DFT results

Within DFT-r2SCAN, the (100) surface plane of BaLa$_3$Cu$_4$O$_{12}$ in Im$\bar{3}$, #204 is found to have a surface energy of 1.29 J/m2.